formula & space group & method & remark & highest Γ-point phonon frequency [cm-1] \\
\hline
Bi4ClI3Te4 & #8 & r²SCAN+D3(BJ) & without LO-TO splitting & 169 \\